Calculated properties

- FrRaHgSb [F-43m], (311) surface: DFT (r2SCAN) (remark: perhaps lowered by a distortion) surface energy per unit area 0.32 J/m²
- Ni2ScRuO6 (nickel scandium ruthenium oxide) [R3], (10-17) slab: r2SCAN+U (remark: may be polar) surface energy per unit area 1.44 J/m²